Calculated properties

[PBEsol ΔSCF on r2SCAN+rVV10 geometries] aminated monoclinic HfO2(001), with 3.8 bridging NH2 and 3.8 bridging OH per nm², surface Hf atom (bonded to 5 O, and to O of the adsorbate; 1.2 Å below the adsorbate-free surface's top heavy atom) beside reacted O3 (split into HO2 (with H from the slab, on Hf) and H2NO (with NH2 from the slab, with no bond to the surface)), coverage 0.95 per nm² (remark: its lab check passed, but had no case like this; the surface is metastable, as it has a lower form; its calibration, in a metal, may not carry over; other products may be lower; less sure for a transition metal in a compound): binding energy E_b of the hafnium 4f7/2 level with respect to the vacuum level of the surface without adsorbates (calibrated to one measured line) = 20.30 eV